Computed values

r2SCAN+rVV10 run on isolated Cr adatom at the A-type step (square microfacet) of Ag(111) (remark: this method missed its lab check on metal adatoms) finished: E_ads(step foot) relative to the gas-phase atom (negative = exothermic) = -2.517 eV
PBEsol run on one Ta adatom at the triangular-microfaceted B step of the Re(0001) surface (remark: the same calculation in r2SCAN+rVV10 missed its lab check on metal adatoms) finished: E_ads(step foot) relative to the gas-phase atom (negative = exothermic) = -8.918 eV
r2SCAN+rVV10 run on isolated Sb adatom at the A-type step (square microfacet) of Cu(111) (remark: not checked against measurements) finished: E_ads(step foot) relative to the gas-phase atom (negative = exothermic) = -4.309 eV
PBEsol run on isolated Cu adatom at the A-type step (square microfacet) of Au(111) (remark: the same calculation in r2SCAN+rVV10 missed its lab check on metal adatoms) finished: E_ads(step foot) relative to the gas-phase atom (negative = exothermic) = -3.728 eV
RPBE run on one Pd adatom at the triangular-microfaceted B step of the Hf(0001) surface (remark: the same calculation in r2SCAN+rVV10 missed its lab check on metal adatoms; the program warned about an electronic state) finished: E_ads(step foot) relative to the gas-phase atom (negative = exothermic) = -4.715 eV
r2SCAN+rVV10 run on single In atom adsorbed at a close-packed step of Ir(100) (remark: this method missed its lab check on metal adatoms) finished: E_ads(step foot) relative to the gas-phase atom (negative = exothermic) = -4.917 eV
r2SCAN+rVV10 run on a single Mo adatom at an A step (with a square microfacet) of Os(0001) (remark: this method missed its lab check on metal adatoms) finished: E_ads(step foot) relative to the gas-phase atom (negative = exothermic) = -6.532 eV
PBEsol run on isolated Au adatom at the A-type step (square microfacet) of Rh(111) (remark: the same calculation in r2SCAN+rVV10 missed its lab check on metal adatoms) finished: E_ads(step foot) relative to the gas-phase atom (negative = exothermic) = -4.164 eV